| compound | space group | case | theory | result |
|---|---|---|---|---|
| C49 hafnium disilicide | Cmcm | neutral hafnium on the silicon site (next to 6 Hf and 2 Si), 30-atom host supercell, Si-rich regime | PET-OMat-S (machine-learned potential) | formation energy 2.70 eV |
| ordered GeS0.5Te0.5 | Cm | (010)-oriented surface, 6.0 Å slab | revPBE | ionization potential 4.89 eV |